wurtzite AlN (P63mc), Ta on Al's site, charge 0, spin 1, about C3v symmetry, nucleus: N with 4 Al at 1.92 to 1.97 Å and 1 Ta at 2.65 Å, 2.65 Å from the atom with the most spin
functional: DFT-HSE06
net p spin on the atom (in its PAW sphere): 0.002 electrons

β-Si3N4 (P63/m), Pd on Si's site, charge +1, spin 1/2, about Cs symmetry, nucleus: N with 3 Si at 1.71 to 1.73 Å, 4.39 Å from the atom with the most spin
functional: DFT-HSE06
net p spin on the atom (in its PAW sphere): 0.023 electrons